r²SCAN gives ZrO$_{2}$ (polar orthorhombic, No. 29) doped with Y and Ta on 3.12% and 3.12% of the cation sites respectively (fully relaxed, single Zr$_{30}$YTaO$_{64}$ SQS) (remark: not checked against measurements) a Hill bulk modulus of 201 GPa and a Hill shear modulus of 105 GPa. r2SCAN+rVV10 predicts that (2,4-dimethylpentadienyl)(ethylcyclopentadienyl)ruthenium adsorbed on Si(100)-(2×1), with one OH and one H on each dimer, and every OH on the same side of the row (molecular adsorption, coverage 0.85 nm⁻²) has a shortest bond from adsorbate Ru to surface H of 2.37 Å and a largest change in Ru-C bond length on adsorption of 0.030 Å. RPBE//r2SCAN+rVV10 predicts that the reaction SiMe3(OMe) → C4H11OSi* + H* (by C-H scission, with the H going to the surface's N; SiMe3(OMe) = methoxytrimethylsilane) on pristine TiN(100) (simulation cell cross-section 1.16 nm²) (remark: r2SCAN+rVV10 missed its lab check on barriers) has an activation barrier (from the adsorbed state) of 1.16 eV and a transition-state energy (relative to the separated reactants) of 1.61 eV. RPBE//rev-vdW-DF2 gives Ru(cod)(CO)3 adsorbed on Ru(0001) (cod: 1,5-cyclooctadiene) (remark: the same calculation in rev-vdW-DF2 missed its lab check; a ligand is bound by another atom than usual) an adsorption energy (negative if bound) of -1.34 eV and a formation energy (against Ru(s), CH4(g), H2O(g) and H2(g)) of 14.11 eV. ωB97M-V//ωB97X-D3(BJ) gives gaseous AlMe2(nPr) (name: dimethyl(propyl)aluminium) (remark: the ion is at best metastable) a Al 3p share of the extra electron's orbital in the relaxed anion of 52 %, a Al 3s share of the extra electron's orbital in the relaxed anion of 14 %, a H 1s share of the extra electron's orbital in the relaxed anion of 8 %, a C 2p share of the extra electron's orbital in the relaxed anion of 4 %, a C 2s share of the extra electron's orbital in the relaxed anion of 4 % and a share of the extra electron's orbital in the relaxed anion that lies outside the free atoms' occupied shells of 17 %. DD-PBE0 on HSE06 geometries predicts that the vacancy–oxygen complex (V$_\text{Ga}$–O$_\text{N}$) in gallium(III) nitride (GaN) (charge +1, spin 3/2, about Cs symmetry, nucleus: Ga with 4 N at 1.93 to 1.94 Å, 1.93 Å from the atom with the most spin, mean of 2 alike, the lower in isotropic coupling's size of 2 such) (remark: a state with opposed spins is lower; the ground state is unsure; the isotropic part lacks core polarization) has an isotropic ⁶⁹Ga hyperfine coupling a of -34.1 MHz and an axial ⁶⁹Ga hyperfine coupling b (A∥ = a + 2b) of -0.41 MHz. PBEsol ΔSCF on r2SCAN+rVV10 geometries gives a C atom (in C11H13Hf; bonded to 3 H and Hf) of the adsorbed product of the step O-H* + HfCp2Me2 → O-Hf(C5H5)2Me* + CH4 on α-cristobalite SiO2(101) with 4.9 single silanols per nm² (coverage 0.61 per nm²) (remark: its lab check passed, but had no case like this; the product may have lower forms) a core-level C 1s binding energy (from the vacuum level of the adsorbate-free surface, calibrated to one measured line) of 288.94 eV. detailed balance with unit sticking on RPBE//rev-vdW-DF2 gives atomic Cl adsorbed on Si-terminated hexagonal MoSi2(10-11) (remark: the same calculation in rev-vdW-DF2 missed its lab check on binding energies) a log10 of the desorption rate constant in s⁻¹ (200 °C) of -17.3, a log10 of the desorption rate constant in s⁻¹ (300 °C) of -11.7 and a log10 of the desorption rate constant in s⁻¹ (400 °C) of -7.8. ωB97M-V//ωB97X-D3(BJ) predicts that the gas-phase reaction HF + SiCl(OSiH3)3 → HCl + SiF(OSiH3)3 (second reactant: a molecular model of a chloride; surface modeled: silica) has a Eckart tunneling factor at the highest transition state (100 °C) of 1, a Eckart tunneling factor at the highest transition state (200 °C) of 1, a Eckart tunneling factor at the highest transition state (300 °C) of 1 and a Eckart tunneling factor at the highest transition state (400 °C) of 1. r2SCAN+rVV10 predicts that the reaction Zr* + 4 F* + 2 pyridine(g) → Zr vacancy + ZrF4(py)2(g) (py = pyridine) at a top Zr atom (originally bonded to already come out onto the surface, 6.4 Å from its site, and has 6 F) on fluorinated monoclinic ZrO2(-111), with 18.0 F per nm² (in a rebuilt form of the surface, 1.33 nm² cell) (remark: not checked against measurements; the surface has many rebuilt forms, and lower ones may exist; the surface is metastable, as it has a lower form) has an overall reaction energy per atom removed of 0.38 eV. rev-vdW-DF2 predicts that the elementary step SiHI$_{2}$* → SiI$_{2}$* + H* at the Co/Si-terminated (100) surface of CoSi (remark: this method missed its lab check) has an activation barrier from the adsorbed reactant of 0.02 eV. HSE gives interstitial Zr in CuAu-I ordered InGaAs2 (P-4m2) (an ordered alloy, in the lowest form on its migration path) (remark: not checked against measurements) a lowest principal value of the elastic dipole (positive if it expands the crystal) (charge +2, Fermi level at the valence band top) of 8.8 eV, a middle principal value of the elastic dipole (positive if it expands the crystal) (charge +2, Fermi level at the valence band top) of 15.3 eV and a highest principal value of the elastic dipole (positive if it expands the crystal) (charge +2, Fermi level at the valence band top) of 17.5 eV. scalar-relativistic CCSD(T) predicts that an isolated pair of neutral Nb and Ir atoms (lowest electronic state found, relative to the separate atoms) (remark: not checked against measurements) has an interaction energy (1 Å apart) of 229.5 eV. rev-vdW-DF2 predicts that the reaction Al(C2H5)3* → Al(C2H5)2* + C2H5* on Al-terminated θ-CuAl2(001) precovered with 6.2 C2H5 per nm² (1.46 nm² cell) (remark: this method missed its lab check on clean surfaces' barriers; the surface itself rearranges; the layer rearranges into a higher form than its reference, and a lower one may exist) has an activation barrier from the adsorbed reactant of 2.24 eV and an energy of the transition state relative to the gas-phase reactant of 1.63 eV. HSE06 on r2SCAN geometries gives a Ga atom (bonded to 5 O; 2.62 Å from the defect) at an O vacancy holding two H (charge +2; as one H on metal and a hydroxyl; the missing O was bonded to 2 In, 1 Ga and 1 Zn; nearest metals Ga at 1.7 Å, In at 2.2 Å, Zn at 2.6 Å, In at 2.7 Å and Ga at 3.7 Å) in amorphous In-Ga-Zn oxide (In:Ga:Zn = 1:3:2) (remark: such values missed their lab check; a learned potential made the glass) a quadrupole coupling C_Q of ⁷¹Ga of 16.7 MHz. HSE gives a strontium substitutional (Sr$_\text{C}$) in diamond (carbon) (remark: this charge state isn't settled) a distance from the Sr atom to its nearest neighbour, C (charge +2) of 2.03 Å, a displacement of the Sr atom from the lattice site (charge +2) of 0.08 Å, a distance from the Sr atom to its nearest neighbour, C (charge +1) of 2.00 Å, a displacement of the Sr atom from the lattice site (charge +1) of 0.12 Å, a distance from the Sr atom to its nearest neighbour, C (charge 0) of 1.98 Å and a displacement of the Sr atom from the lattice site (charge 0) of 0.24 Å. r2SCAN with semicore states gives a Zn atom (bonded to 3 O at 1.87 to 1.93 Å) in amorphous In-Ga-Zn oxide (In:Ga:Zn = 2:1:3) (defect-free, quenched sample 1) (remark: such values missed their lab check; a learned potential made the glass) a quadrupole coupling C_Q of ⁶⁷Zn of 56.1 MHz. harmonic transition-state theory on r2SCAN+rVV10//rev-vdW-DF2 gives the elementary step CH$_{3}$NC(CH$_{3}$)NCH* + O* → CH$_{3}$NC(CH$_{3}$)NC* + OH* on Rh(111) (remark: the same calculation in rev-vdW-DF2 missed its lab check on barriers; the slab's lower magnetic state isn't used) a log10 of the forward rate constant in s⁻¹ (200 °C, per site at unit coverages) of -1.7, a log10 of the forward rate constant in s⁻¹ (300 °C, per site at unit coverages) of 1.0, a log10 of the forward rate constant in s⁻¹ (400 °C, per site at unit coverages) of 3.0 and a log10 of the backward rate constant in s⁻¹ (300 °C, per site at unit coverages) of 0.4. ωB97M-V//r2SCAN+rVV10 predicts that SiH2(NEt2)2 adsorbed on a free monolayer of MoS2 (molecular adsorption, coverage 0.72 nm⁻²) (remark: not checked against measurements) has an adsorption energy (negative if bound) of -0.83 eV. B3LYP-D4/C-PCM predicts that the second transition state in the aqueous cleavage of the Si-N bond of Si(NH2)3-NHSi(CH3)3 (a cluster model of SiCN) by water (helped by H3PO4) (3 further explicit waters, etchant at 1 mol/L, associative path; at this point: 2 H transfers) has a Si-N distance (bond to the leaving group) of 1.747 Å and a magnitude of the imaginary frequency of 983 cm-1. DD-PBE0 on r2SCAN+rVV10 geometries predicts that rock-salt MgO with 4 Be for Mg in 16 formula units (one quasi-random cell, (001) film at +2% biaxial strain, space group P1) (remark: not checked against measurements) has a calculated band gap of 7.7 eV. r2SCAN on r2SCAN+rVV10 geometries predicts that a surface Sn atom (bonded to 5 O, and to O of the adsorbate; 1.4 Å below the adsorbate-free surface's top heavy atom) beside the adsorbed product of the step MoO2Cl2 → MoO2Cl* + Cl* on clean rutile SnO$_{2}$(110) surface (0.78 nm⁻² coverage) (remark: the product may have lower forms) has a Bader charge of Sn (ground state) of 2.55 e and a Bader charge of Sn (with the core hole, counting its charge) of 2.85 e. PBEsol + Kubo-Greenwood gives randomly distributed substitutional Si on W sites in ditungsten nitride (W$_{2}$N) (#141) (W-site fraction 5%, overall site fraction 3.1/100, no phonons, direction-averaged) (remark: not checked against measurements; many defects may have changed form on relaxing) a residual resistivity of 74.2 μΩ cm and a residual resistivity per defect concentration of 24 μΩ cm per % of sites. rev-vdW-DF2 gives the sublimation 1/2 Ga2(NHtBu)2H4(s) → GaC4H12N(g) (molecular crystal, space group Pccn, 4 formula units per primitive cell) (remark: this method missed its lab check on differences between like compounds; this functional's sublimation energies depend on the pseudopotentials) a static sublimation energy (no vibrations) of 138.1 kJ/mol and a sublimation enthalpy at 298 K (estimated as the static energy minus 2RT) of 133.2 kJ/mol.